First-principles data

optB88-vdW//rev-vdW-DF2 predicts that SiH3Cl(ad) → SiH3(ad) + Cl(ad) on Ni/Si-terminated NiSi(111) precovered with CO at 8.6 × 10¹⁴ cm⁻² (1.16 nm² cell) (remark: the same calculation in rev-vdW-DF2 missed its lab check on clean surfaces' barriers; the barrier may be too high, as the path starts above the reactants' lowest state; the surface itself rearranges; the layer rearranges into a higher form than its reference, and a lower one may exist; the clean surface was searched harder than the layer) has a change in transition-state energy from the clean surface, with both energies relative to the gas of 1.41 eV.